Compound, Space group, Case, Functional, Electron affinity [eV]
trigonal Al2SeS, P3m1, "2D sheet, 2 monolayers", HSE06@PBE, 3.8